Calculated properties

HfO2, recoiling O atom, monoclinic baddeleyite structure, axes a < b < c, β = 99°, bonded to 4 Hf, 192-atom cell at 0 K, kicked about 3° off the line of one of its bonds, away from that neighbour, 43° from pointing at a bonded neighbour, 129° from the c axis, on a line that passes 0.9 Å from the O atom 3.7 Å ahead, one trajectory after a recoil of 35.7 eV
functional: r²SCAN molecular dynamics
distance of the struck atom from its site (at 2.71 fs): 0.56 Å
distance of the struck atom from its site (at 3.81 fs): 0.77 Å
distance of the struck atom from its site (at 5.49 fs): 1.09 Å
distance of the struck atom from its site (at 8.5 fs): 1.61 Å
distance of the struck atom from its site (at 12.46 fs): 2.25 Å
distance of the struck atom from its site (at 18.64 fs): 3.23 Å

Sb₂Te₃, PKA on the Sb sublattice, tetradymite structure, primary knock-on atom coordinated by 6 Te, 140-atom simulation cell at 0 K with the r2SCAN+rVV10 lattice, recoil roughly parallel to one bond, toward the neighbour (about 3° off), 3° from the nearest bond direction, 54° from [0001], straight-line path passing 0.1 Å from the Te atom 3.0 Å ahead, single 14.3 eV recoil event
functional: r²SCAN molecular dynamics
distance of the struck atom from its site (at 7.56 fs): 0.36 Å
distance of the struck atom from its site (at 9.96 fs): 0.47 Å
distance of the struck atom from its site (at 17.44 fs): 0.80 Å
distance of the struck atom from its site (at 23.12 fs): 1.02 Å
distance of the struck atom from its site (at 34.91 fs): 1.26 Å
distance of the struck atom from its site (at 51.77 fs): 1.27 Å

cubic AlAs (F-43m), PKA on the As sublattice, PKA coordinated by 4 Al, 144-atom supercell, 0 K, recoil direction [1 0.08 0.09], 55° from the direction to a bonded neighbor, impact parameter 1.5 Å with the Al atom 4.5 Å ahead, single trajectory, PKA energy 14.3 eV
functional: r²SCAN molecular dynamics
distance of the struck atom from its site (at 60.81 fs): 2.73 Å
distance of the struck atom from its site (at 92.33 fs): 3.37 Å
distance of the struck atom from its site (at 136.15 fs): 3.65 Å
distance of the struck atom from its site (at 204.33 fs): 3.78 Å
distance of the struck atom from its site (at 301.72 fs): 3.87 Å

Al₂O₃, PKA on the Al sublattice, α-Al2O3 structure type, 6 coordinating O atoms, supercell of 190 atoms at 0 K, launched along [0.22 -0.47 0.25 1] with 39.1 eV of kinetic energy, 41° from the vector to a coordinating atom, Al atom 2.6 Å ahead lying 0.7 Å off the recoil line, individual trajectory
functional: r²SCAN molecular dynamics
distance of the struck atom from its site (at 36.32 fs): 1.78 Å
distance of the struck atom from its site (at 54.84 fs): 1.81 Å
distance of the struck atom from its site (at 80.67 fs): 1.66 Å
distance of the struck atom from its site (at 120.81 fs): 1.13 Å
distance of the struck atom from its site (at 182.57 fs): 0.19 Å
distance of the struck atom from its site (at 271.43 fs): 0.37 Å

ZnGaInO₄, PKA on the O sublattice, layered, Ga/Zn-ordered structure, axes b < a < c, bonded to 2 Ga and 2 Zn, 182-atom cell at 0 K, kicked about 3° off [-100], 58° from pointing at a bonded neighbour, on a line that passes 0.5 Å from the Ga atom 3.9 Å ahead, one trajectory after a recoil of 24.8 eV
functional: r²SCAN molecular dynamics
remark: may be off, as a trajectory didn't conserve energy well
distance of the struck atom from its site (at 2.6 fs): 0.45 Å
distance of the struck atom from its site (at 3.91 fs): 0.66 Å
distance of the struck atom from its site (at 5.92 fs): 0.99 Å
distance of the struck atom from its site (at 8.7 fs): 1.42 Å
distance of the struck atom from its site (at 12.31 fs): 1.97 Å
distance of the struck atom from its site (at 18.63 fs): 2.74 Å

hexagonal SiC (P6₃mc), PKA on the Si sublattice, 4H polytype, single trajectory of a 42.8 eV PKA on one of the inequivalent sites, coordinated by 4 C, 192-atom supercell at 0 K, recoil direction about 3° from [000-1] and 68° from the direction to a bonded neighbor, impact parameter 0.2 Å with the C atom 3.1 Å ahead
functional: r²SCAN molecular dynamics
distance of the struck atom from its site (at 413.72 fs): 0.22 Å

cubic InP (F-43m), PKA on the P sublattice, 15.7 eV PKA bonded to 4 In, 144-atom supercell, 0 K, recoil along [-0.08 -1 -0.75], 33° from the direction to a bonded neighbor, impact parameter 0.7 Å relative to the P atom 4.1 Å ahead, single trajectory
functional: r²SCAN molecular dynamics
distance of the struck atom from its site (at 39.76 fs): 2.68 Å
distance of the struck atom from its site (at 57.42 fs): 3.44 Å
distance of the struck atom from its site (at 87.62 fs): 3.99 Å
distance of the struck atom from its site (at 131.04 fs): 4.08 Å
distance of the struck atom from its site (at 193.65 fs): 4.72 Å
distance of the struck atom from its site (at 292.79 fs): 4.70 Å

Si₂N₂O, PKA on the N sublattice, sinoite structure, c < b < a, PKA bonded to 3 Si, 200-atom supercell, 0 K, recoil along [-0.17 1 -0.64], 54° from the direction to a bonded neighbor, impact parameter 1.4 Å with the Si atom 1.0 Å ahead, single trajectory, PKA energy 17.2 eV
functional: r²SCAN molecular dynamics
distance of the struck atom from its site (at 27.66 fs): 2.22 Å
distance of the struck atom from its site (at 39.22 fs): 2.59 Å
distance of the struck atom from its site (at 58.4 fs): 2.82 Å
distance of the struck atom from its site (at 86.47 fs): 2.26 Å
distance of the struck atom from its site (at 132.08 fs): 2.30 Å
distance of the struck atom from its site (at 195.24 fs): 1.99 Å

MoS2, recoiling Mo atom, 2H polytype, bonded to 6 S, 150-atom cell at 0 K, at r2SCAN+rVV10's lattice, kicked along [0.69 0.31 -1 -0.51], 31° from pointing at a bonded neighbour, on a line that passes 1.2 Å from the S atom 2.1 Å ahead, one trajectory after a recoil of 22.6 eV
functional: r²SCAN molecular dynamics
distance of the struck atom from its site (at 764.12 fs): 2.41 Å

cubic BN (F-43m), PKA on the N sublattice, E_PKA = 32.6 eV, single run, coordination 4 B, 184-atom box, 0 K, recoil angle ≈3° to [111] and 68° to a PKA-to-neighbor bond vector, impact parameter b = 0.2 Å for B 4.7 Å ahead
functional: r²SCAN molecular dynamics
distance of the struck atom from its site (at 25.94 fs): 2.42 Å
distance of the struck atom from its site (at 40.53 fs): 2.67 Å
distance of the struck atom from its site (at 59.74 fs): 2.12 Å
distance of the struck atom from its site (at 87.04 fs): 1.88 Å
distance of the struck atom from its site (at 130.66 fs): 2.48 Å

hexagonal GaN (P6₃mc), PKA on the N sublattice, hexagonal wurtzite lattice, struck atom bound to 4 gallium atoms, cell of 192 atoms at 0 K, a single 15.7 eV recoil in the [0.45 -1 0.55 0.56] direction, 32° from heading straight for a bonded atom, initial line of flight missing the gallium atom 1.6 Å ahead by 1.0 Å
functional: r²SCAN molecular dynamics
distance of the struck atom from its site (at 294.04 fs): 2.17 Å
distance of the struck atom from its site (at 439.57 fs): 2.08 Å

AlF3, recoiling Al atom, α-AlF3 structure, bonded to 6 F, 176-atom cell at 0 K, kicked along [-0.28 1 -0.72 -0.28], 24° from pointing at a bonded neighbour, on a line that passes 0.8 Å from the F atom 1.6 Å ahead, one trajectory after a recoil of 74 eV
functional: r²SCAN molecular dynamics
distance of the struck atom from its site (at 404.85 fs): 3.37 Å

cubic GaP (F-43m), PKA on the Ga sublattice, PKA coordinated by 4 P, 144-atom supercell, 0 K, recoil direction [-1 -0.72 0.65], 11° from the direction to a bonded neighbor, impact parameter 0.5 Å with the P atom 2.3 Å ahead, single trajectory, PKA energy 17.2 eV
functional: r²SCAN molecular dynamics
distance of the struck atom from its site (at 6.24 fs): 0.43 Å
distance of the struck atom from its site (at 7.96 fs): 0.54 Å
distance of the struck atom from its site (at 11.64 fs): 0.75 Å
distance of the struck atom from its site (at 18.08 fs): 1.03 Å
distance of the struck atom from its site (at 25.59 fs): 1.23 Å
distance of the struck atom from its site (at 39.18 fs): 1.52 Å